AlB2-type ScB2 (space group P6/mmm), Ga substituting for Sc, 12.5% Ga
functional: SOGGA
density of states within about 0.4 eV of the Fermi energy: 0.285 states/eV per atom

Y6AsSb5 (space group C2/m)
functional: PBEsol
volume per atom: 28 Å3/atom

(111)-oriented cubic Sc₂Ir₆B surface (space group Fm3̄m), 13.8 Å thick
functional: HSE12s
vacuum work function: 5.2 eV

(0001)-oriented hexagonal Co₃Ni surface (space group P6₃/mmc), 7.9 Å thick
functional: HISS
remark: doubtful: it includes the strain energy of another functional's geometry
surface energy per unit area: 0.7 J m-2

trigonal In₇Sn₂ (space group P3̄1m), tin-site lead, 1/6 substitution
functional: MS-PBEl
density of states within about 0.4 eV of the Fermi energy: 0.465 states/eV per atom

tetragonal Ba₂AuGa₃Ge₄ (space group P4̄m2)
functional: HSEsol
density of states within about 0.4 eV of the Fermi energy: 0.279 states/eV per atom

rhombohedral MgPdF₆ (space group R3̄), magnesium-site calcium, 1/4 substitution
functional: r2SCAN
unit-cell parameter a: 4.989 angstrom
cell parameter along the c axis: 13.88 angstrom
mean dopant-site bond length (CN = 6): 2.213 angstrom
volumetric strain based on volume per atom: 3.976 %

rhombohedral PdCuF₆ (space group R3̄)
functional: PBEsol+DMFT
largest screened d-shell local moment in the paramagnetic phase: 0.932 Bohr magnetons
instantaneous d-shell moment (maximum over sites): 0.981 Bohr magnetons

(101̄0)-oriented trigonal LaScPt₂Ge₂ surface (space group P3̄m1), 15.1 Å thick
functional: vdW-DF-C09
remark: doubtful: it includes the strain energy of another functional's geometry
surface energy per unit area: 2.0 J m-2

ScInO (space group R-3m), (10-11) surface, 5.9 Å film
functional: HSE06
remark: doubtful: it includes the strain energy of another functional's geometry
surface energy per unit area: 0.7 J m-2

(100)-oriented tetragonal YMnVSi₂ surface (space group I4̄m2), 5.7 Å thick
functional: r2SCAN
remark: doubtful
net magnetization: 0.9 Bohr magnetons per atom

trigonal In₃PSb₂ (space group P3̄m1)
functional: r2SCAN
remark: doubtful
density of states within about 0.2 eV of the Fermi energy: 0.436 states/eV per atom

triclinic Al₂PAs (space group P1), arsenic-site silicon (site 4 of 4), 1/8 substitution
functional: LDA
remark: doubtful: the moment doesn't fit the electron count, so bands are partly filled on this k-mesh
computed largest Eg near the Fermi energy: 1.044 eV
computed E_gap (HOMO-LUMO): 0.000 eV

tetragonal La₂Cu₄AlSn₃ (space group P4̄m2), neutral copper vacancy defect (site 2 of 3), pure-element reservoirs, 30-atom supercell
functional: HSE06
remark: doubtful: it includes the strain energy of another functional's geometry
formation energy: 0.9 eV

tetragonal MgGa₆Al (space group P4/mmm)
functional: HSE06
heat of formation: 0.0 eV per atom

monoclinic Ga₈P₃As₄Sb (space group Pm), arsenic-site selenium (site 2 of 4), 1/8 substitution
functional: PBEsol+D3(BJ)
remark: doubtful: it includes the strain energy of another functional's geometry
substitutional energy: 0.3 eV

monoclinic KHS (space group Cc)
functional: PBEsol
unit-cell parameter a: 6.555 angstrom
unit cell dimension b: 6.656 angstrom
cell parameter along the c axis: 8.448 angstrom
density: 1.300 g/cm^3
average nearest-neighbor distance ⟨dNN⟩: 1.954 angstrom
average S nearest-neighbor distance: 1.356 angstrom
expt.: KHS (B22, R-3m): density 1.71 g/cm³

triclinic Pb₆Te₃SeBr₄ (space group P1)
functional: PET-MAD-S 1.6 (machine-learned potential)
vt (polycrystal): 1.140 km/s
Debye temperature from elastic wave velocities: 112.2 K

LiMgBN2 (space group I-4m2), (100) surface, 15.1 Å film
functional: LDA
electron affinity χ: 2.6 eV

(101̄0)-oriented trigonal Mg₆Pt₂Ag surface (space group P3̄m1), 4.0 Å thick
functional: HSE06
remark: doubtful: it includes the strain energy of another functional's geometry
surface energy per unit area: 0.9 J m-2

CoBr2 (space group P-3m1), sheet, 2 layers
functional: mTASK
IP: 6.6 eV

MnAsSe₄, manganese-site titanium in a sheet, with 16.7% titanium
functional: r2SCAN
density of states within about 0.4 eV of the Fermi energy: 0.287 states/eV per atom
spin polarization near EF: 2.93 %
net spin magnetisation per cell: 11.74 Bohr magnetons
largest on-site spin moment: 3.141 Bohr magnetons

tetragonal Ti₂Ta₂GeSi (space group P4mm), neutral interstitial krypton, 24 atoms/cell
functional: r2SCAN
maximum atomic displacement in the host lattice: 2.271 angstrom

monoclinic ThZrTiO₆ (space group Cm), neutral titanium antisite on the thorium site, 36 atoms/cell
functional: HSE06
computed largest Eg near the Fermi energy: 4.943 eV
computed E_gap (HOMO-LUMO): 4.943 eV

NbMoC2 (space group P-62m)
functional: HSE06
compression modulus: 338 GPa

BaCuBi (space group P-6m2), Ag substituting for Cu, 1 in 8
functional: PET-MAD-S 1.6 (machine-learned potential)
substitutional energy: -0.2 eV

monoclinic Ta₂Nb₄As₃P₃ (space group Cm), phosphorus-site germanium (next to 5 Nb and 1 Ta), 1/9 substitution
functional: r2SCAN
unit-cell parameter a: 12.09 angstrom
unit cell dimension b: 3.415 angstrom
cell parameter along the c axis: 10.17 angstrom
mean dopant-site bond length (CN = 6): 2.615 angstrom
volumetric strain based on volume per atom: 0.589 %

(101̄1)-oriented rhombohedral Rh₂Pd₃ surface (space group R3̄m), 9.4 Å thick
functional: PBEsol
surface energy per unit area: 2.3 J m-2

(101)-oriented tetragonal EuRu₂As₂ surface (space group I4/mmm), 7.7 Å thick
functional: r2SCAN
vacuum work function: 4.6 eV

(010)-oriented monoclinic Ca₂CrNbO₆ surface (space group P2₁/c), 8.2 Å thick
functional: HSE12
remark: not the ground state
IP: 6.4 eV

(001)-oriented orthorhombic UPt surface (space group Cmcm), 4.0 Å thick
functional: BEEF-vdW
net magnetization: 1.3 Bohr magnetons per atom

Sr3RuC4 (space group C2/m), (010) surface, 5.6 Å film
functional: HSE06
vacuum work function: 3.5 eV